First-principles data

DFT-r2SCAN run on Zn2Sn3Ta2O13 [P-1] finished: r2SCAN electronic dielectric constant = 4.36
r2SCAN+D4 run on TaSe2 [Ama2] finished: ρ = 7.98 g cm⁻³, energy relative to competing phases = 13 meV per atom; vs experiment: TaSe2 (α): density 8.6 g/cm³